Ag3Au6Al (P2_1/m) was studied in r²SCAN, where its nearest neighbours (Au–Al) equals 2.65 Å, its nearest neighbours (Au–Au) equals 2.83 Å and its nearest neighbours (Ag–Au) equals 2.84 Å.